{"compound": "Ru₈₀B₂₀ in the amorphous state", "system": "melt-quenched", "method": "LDA on PBEsol geometries", "remark": "a learned potential made the glass", "N(EF) [states/(eV atom)]": 0.87}
{"compound": "Ge(100) slab with H surface coverage of 3.1 atoms per square nanometre, built from the bare p(2×2) surface with buckled dimers", "system": "1.28 nm² cell", "method": "RPBE//r2SCAN+rVV10", "remark": "r2SCAN+rVV10 missed its lab check on level shifts", "vacuum-level shift ΔE_vac from the unmodified surface, with the slab-interior potential as reference [eV]": 0.00}
{"compound": "amorphous Al₂O₃ with 7.2 OH groups/nm²", "system": "Mo atom (bonded to 6 F, and to O of the surface) of intact adsorbed MoF6, coverage 0.90 per nm²", "method": "r2SCAN on r2SCAN+rVV10 geometries", "remark": "one small patch, and a learned potential made the glass; the surface is metastable, as it has a lower form; includes a rearrangement of the slab; at best metastable, as a reacted form is lower; a bond of the surface opens", "Bader atomic charge q(Mo) in the electronic ground state [e]": 3.09}
{"compound": "GaAs", "space_group": "#216", "system": "under a constant hydrostatic pressure of 8 GPa, in tension along [100], other stresses relaxed, stress and strain counted from the hydrostatic state", "method": "DFT (PBEsol)", "remark": "not checked against measurements; in r2SCAN an instability sets in before the peak", "theoretical tensile strength, taken at the first true-stress peak [GPa]": 21.4, "engineering tensile strain at peak stress [%]": 25}